DFT results

r2SCAN+rVV10 run on Nb₃TeI₇ (P6₃mc) finished: closest Nb–Te contact distance = 2.71 Å, closest Nb–I contact distance = 2.75 Å
r2SCAN meta-GGA run on Ca3BN3 (P4/mmm) finished: closest B–N contact distance = 1.35 Å, closest Ca–N contact distance = 2.25 Å
r2SCAN+rVV10 run on CAs₂O₅ (P1) finished: closest C–O contact distance = 1.22 Å, closest As–O contact distance = 1.78 Å
r2SCAN+rVV10 run on Mn₃Sb₄(N₂H₄)₂(OH)₂S₈ (P1̄) finished: closest O–H contact distance = 0.98 Å, closest N–H contact distance = 1.02 Å, closest Mn–O contact distance = 2.13 Å, closest H–S contact distance = 2.35 Å, closest Sb–S contact distance = 2.44 Å
r2SCAN+rVV10 run on InSbTe₃ (R3m) finished: closest In–Te contact distance = 2.89 Å, closest Sb–Te contact distance = 2.98 Å
r2SCAN meta-GGA run on clinopyroxene MgGeO₃ finished: closest Ge–O contact distance = 1.71 Å, closest Mg–O contact distance = 2.02 Å
r2SCAN meta-GGA run on NpPd3 (Pm-3m) finished: closest Np–Pd contact distance = 2.92 Å
r2SCAN+rVV10 run on Ba2Ge2Te5 (Pna21) finished: Ge–Ge nearest-neighbor distance = 2.47 Å, closest Ge–Te contact distance = 2.58 Å, closest Ba–Te contact distance = 3.50 Å
r2SCAN+rVV10 run on TiSnSe₄ (C2/m) finished: closest Ti–Se contact distance = 2.58 Å, closest Sn–Se contact distance = 2.68 Å
r2SCAN+rVV10 run on SrTeO₃·H₂O (P2₁/c) finished: closest H–O contact distance = 0.99 Å, closest Te–O contact distance = 1.87 Å, closest Sr–O contact distance = 2.50 Å
r2SCAN+rVV10 run on TlPbI₂Cl (Cmcm) finished: closest Pb–Cl contact distance = 2.91 Å, closest Tl–Cl contact distance = 3.20 Å, closest Pb–I contact distance = 3.21 Å
r2SCAN+U run on FeNbF₆ (P1̄) finished: closest Nb–F contact distance = 1.97 Å, closest Fe–F contact distance = 2.00 Å
r2SCAN meta-GGA run on Ir₃Si₅ (P2₁/c) finished: closest Ir–Si contact distance = 2.32 Å
r2SCAN+rVV10 run on ordered Cd₀.₅Zn₀.₅Te (Cm) finished: closest Zn–Te contact distance = 2.63 Å, closest Cd–Te contact distance = 2.80 Å
r2SCAN meta-GGA run on ErCoC₂ (Amm2) finished: C–C nearest-neighbor distance = 1.38 Å, closest Co–C contact distance = 1.91 Å, closest Er–C contact distance = 2.60 Å
r2SCAN+rVV10 run on ZrSnSeS3 (Pmn21) finished: closest Zr–S contact distance = 2.54 Å, closest Sn–S contact distance = 2.58 Å, closest Sn–Se contact distance = 2.65 Å
r2SCAN+rVV10 run on TaPtS₅ (Cmcm) finished: closest Pt–S contact distance = 2.37 Å, closest Ta–S contact distance = 2.48 Å
r2SCAN+rVV10 run on RhIrBr₆ (C2) finished: closest Ir–Br contact distance = 2.49 Å, closest Rh–Br contact distance = 2.49 Å
r2SCAN+rVV10 run on Ba3Rh (Cmcm) finished: closest Ba–Rh contact distance = 3.01 Å
r2SCAN+rVV10 run on YbSnBr₄ (P2/m) finished: closest Yb–Br contact distance = 2.88 Å, closest Sn–Br contact distance = 2.99 Å
r2SCAN meta-GGA run on U₃Si₂C₂ (I4/mmm) finished: closest Si–C contact distance = 1.89 Å, closest U–C contact distance = 2.26 Å, closest U–Si contact distance = 3.03 Å
r2SCAN+rVV10 run on CsBi2CuCl8 (P-1) finished: closest Cu–Cl contact distance = 2.08 Å, closest Bi–Cl contact distance = 2.58 Å, closest Cs–Cl contact distance = 3.37 Å
r2SCAN+rVV10 run on NbS4 (C2/c) finished: S–S nearest-neighbor distance = 2.06 Å, closest Nb–S contact distance = 2.49 Å
r2SCAN meta-GGA run on AgMg₂GaS₄ (I4̄2m) finished: closest Ga–S contact distance = 2.28 Å, closest Mg–S contact distance = 2.45 Å, closest Ag–S contact distance = 2.57 Å